According to PBEsol, Pb3Sn3Te2Se4 (space group Cm) has a PbSnTe₂–PbSnSe₂ mixing energy (P3̄m1 endmembers as reference) of 15.45 meV per atom.